Simulation summary

Crystal & Functional & Energy relative to the starting structure [eV] \\
\hline
(001) surface of silicon after addition of 2 Cl and 2 Ge (geometry 318636) & r2SCAN & -1.53 \\
HfO2: the (−111) surface of monoclinic HfO2 with 3 O and 2 H added, structure add24e & PBEsol & -0.43 \\